Computed values

According to DFT-r2SCAN, an O atom (bonded to 2 In and 1 Ga; 2.92 Å from the defect) at interstitial H (charge -1; as a hydroxyl; nearest metals Zn at 2.5 Å, Ga at 2.8 Å, In at 2.8 Å, In at 3.0 Å and In at 3.0 Å) in amorphous 2:1:1 indium-gallium-zinc oxide (remark: not checked against measurements; a learned potential made the glass; it may ionize in a larger cell; metals trap two of the electrons, and in HSE06 such forms are almost never as stable as charge +1; without the cell's charged background, about 0.2 eV higher per unit of positive charge; with the core hole its sign may differ) has an initial-state chemical shift of the O 1s binding energy from its mean in the defect-free film of -0.58 eV and an O 1s BE shift (initial state only, same atom, defective minus pristine) of -0.05 eV.
At the ωB97M-V//ωB97X-D3(BJ) level, gaseous AsOBr (name: bromooxoarsenic) shows a ground-state spin multiplicity (2S + 1) of 1.